{"compound": "adsorbed Ru6 cluster on the basal plane of monolayer 1T-PtSe₂", "method": "r2SCAN+rVV10", "remark": "this method missed its lab check; reactions weren't searched for, so a lower one may exist", "energy of a form that breaks surface bonds, relative to the lowest intact form [eV]": -4.96}